DFT results

We ran GGA-PBEsol on a Ge_W center (site 2 of 2) in gamma-WO₃ (1 of 8 replaced) (remark: doubtful: the cell isn't fully relaxed) and found that its total magnetization of the cell is 1.333 μB and its maximum local spin moment is 0.142 μB.
When a Rbᵢ× center in rubidium palladium hydride (Rb₂PdH₆) (Fm3̄m) (36-site supercell) is calculated with r²SCAN (remark: doubtful), the total magnetization of the cell is 0.093 μB and the maximum local spin moment is 0.010 μB.
When a Ti_Bi center in GeBi₂Se₄ (R3̄m) (1 of 8 replaced) is calculated with r²SCAN+rVV10, the total magnetization of the cell is 1 μB and the maximum local spin moment is 0.904 μB.
We ran GGA-PBEsol on a Va_B× center in bandylite (H₄CuBO₄Cl) (44-site supercell) and found that its total magnetization of the cell is 2.997 μB and its maximum local spin moment is 0.577 μB.
We ran r²SCAN+rVV10 on a neutral Mn vacancy in Sr3Mn2O7 (I4/mmm) (48-atom cell) (remark: not the ground state) and found that its total magnetization of the cell is 17 μB and its maximum local spin moment is 2.551 μB.
We ran GGA-PBEsol on a Va_Sc× center (site 2 of 2) in yttrium scandium nitride (YSc₄N₅) (C2/m) (30-site supercell) (remark: doubtful: the moment doesn't fit the electron count, so bands are partly filled on this k-mesh) and found that its total magnetization of the cell is 1.138 μB and its maximum local spin moment is 0.148 μB.
We ran MS-B86bl on a Te_Br center in RbCaBrI₂ (P2₁/m) (1 of 6 replaced) and found that its total magnetization of the cell is 0.999 μB and its maximum local spin moment is 0.447 μB.
We ran GGA-PBEsol on a Liᵢ× center in cesium strontium manganese bromide (Cs₂SrMnBr₆) (P3̄m1) (30-site supercell) and found that its total magnetization of the cell is 14 μB and its maximum local spin moment is 4.381 μB.
We ran r²SCAN on an Al_Co center in actinium cobalt tin oxide (Ac₂CoSnO₆) (C2/m) (1 of 4 replaced) (remark: not the ground state) and found that its total magnetization of the cell is 8 μB and its maximum local spin moment is 2.429 μB.
When a Cuᵢ× center in calcium titanium oxide (Ca₆TiO₈) (Fm3̄m) (30-site supercell) is calculated with PBEsol+U (remark: doubtful), the total magnetization of the cell is 0.332 μB and the maximum local spin moment is 0.070 μB.
We ran vdW-DF2 on a Hᵢ× center in Ba₂CoGe₂O₇ (P4̄2₁m) (24-site supercell) and found that its total magnetization of the cell is 5 μB and its maximum local spin moment is 2.519 μB.
We ran r²SCAN on a Bi_Ca center in kutnahorite (CaMnC₂O₆) (1 of 4 replaced) and found that its total magnetization of the cell is 21 μB and its maximum local spin moment is 4.571 μB.
We ran TASK on a Pb_Sc center (site 3 of 3) in scandium indium aluminum nitride (Sc₃InAl₃N₇) (Cm) (1 of 9 replaced) and found that its total magnetization of the cell is 1 μB and its maximum local spin moment is 0.232 μB.
When a Ca_Na center in sodium lithium chromium oxide (NaLi₂CrO₄) (I4̄2m) (1 of 4 replaced) is calculated with r²SCAN, the total magnetization of the cell is 5 μB and the maximum local spin moment is 1.190 μB.
When a B_Ge center in Ni₂GeO₄ (Fd3̄m) (1 of 4 replaced) is calculated with vdW-DF2, the total magnetization of the cell is 15 μB and the maximum local spin moment is 1.482 μB.
When a Va_V× center in a sheet of vanadium cadmium iodide (VCdI₄) (36-site supercell) is calculated with WC, the total magnetization of the cell is 13 μB and the maximum local spin moment is 2.842 μB.